niobium diboride in P6/mmm, interstitial H (H_i) diffusion, no tunneling, in the fastest direction, within the (001) plane / RPBE + harmonic transition-state theory on rescaled r²SCAN geometries and vibrations (remark: not checked against measurements; the real crystal is probably full of vacancies, unlike this ideal one; most of the impurity would be trapped at vacancies, so a measured diffusivity would be lower) / base-10 logarithm of the diffusivity D (m²/s) at 100 °C -11.8 / base-10 logarithm of the diffusivity D (m²/s) at 400 °C -9.5 / base-10 logarithm of the diffusivity D (m²/s) at 800 °C -8.4 / apparent activation energy of the diffusion coefficient at 400 °C 0.38 eV / log10 D0 (D0 in m²/s, T = 400 °C) -6.6
Ta2AlC in P63/mmc, interstitial B (B_i) diffusion, at rest B takes a site of C and pushes that atom out, in the slowest direction, along [001] / RPBE + harmonic transition-state theory on rescaled r²SCAN geometries and vibrations (remark: not checked against measurements; the lowest interstitial has a host atom off its site, which may take a high barrier to reach; in the undisturbed crystal it would dissolve less, bind to vacancies more strongly and perhaps move faster; most of the impurity would be trapped at vacancies, so a measured diffusivity would be lower; reaching this path from the most stable site may cost more) / base-10 logarithm of the diffusivity D (m²/s) at 100 °C -62.4 / base-10 logarithm of the diffusivity D (m²/s) at 400 °C -37.2 / base-10 logarithm of the diffusivity D (m²/s) at 800 °C -25.5 / apparent activation energy of the diffusion coefficient at 400 °C 4.18 eV / log10 D0 (D0 in m²/s, T = 400 °C) -5.9
tantalum disilicide in P6222, interstitial P (P_i) diffusion, on the way P takes a site of Si and pushes that atom out, in the slowest direction, within the (001) plane / RPBE + harmonic transition-state theory on rescaled r²SCAN geometries and vibrations (remark: not checked against measurements; one saddle of the network is mostly a move of host atoms, with an assumed prefactor; most of the impurity would be trapped at vacancies, so a measured diffusivity would be lower) / base-10 logarithm of the diffusivity D (m²/s) at 100 °C -15.8 / base-10 logarithm of the diffusivity D (m²/s) at 400 °C -11.5 / base-10 logarithm of the diffusivity D (m²/s) at 800 °C -9.5 / apparent activation energy of the diffusion coefficient at 400 °C 0.71 eV / log10 D0 (D0 in m²/s, T = 400 °C) -6.2
additional O atom in a-Ti42C17N41, mean over cells, no tunneling / PBEsol + harmonic transition-state theory on rescaled r²SCAN geometries and vibrations (remark: not checked against measurements; a most stable site has a host atom moved to another place, and a lower one may have been missed; an unconverged hop may be higher; a cell of the glass isn't fully settled; the settled glass's own saddles weren't calculated, which makes the barrier unsure; for H in metallic glasses such barriers are mostly above the measured ones; a learned potential made the glass; may be off by several orders of magnitude) / decimal logarithm of diffusivity D in m²·s⁻¹ at T = 25 °C -62.2 / decimal logarithm of diffusivity D in m²·s⁻¹ at T = 100 °C -51.1 / decimal logarithm of diffusivity D in m²·s⁻¹ at T = 400 °C -31.3